interstitial oxygen at the asymmetric Σ27 grain boundary (1 4̄ 1)/(1̄1 4̄ 5) in body-centred cubic molybdenum (35.4° misorientation), site no. 1 of 87 in order of increasing energy from a machine-learning potential, 0.79 solutes per nm²; r2SCAN (remark: the solute changed the boundary's structure); min. O-Mo interatomic distance, d_min 2.07 Å; O solute Bader net charge -1.25 e; oxygen solute atomic volume from Voronoi tessellation 11.6 Å3
gaseous WOF4(NHMe2), name: (dimethylamine)tetrafluorooxotungsten; ωB97M-V//ωB97X-D3(BJ); E⁺(R_cation) − E⁺(R_neutral) for a cation made of weakly interacting fragments -1.88 eV; energy change of the anion on relaxation from the neutral geometry -0.56 eV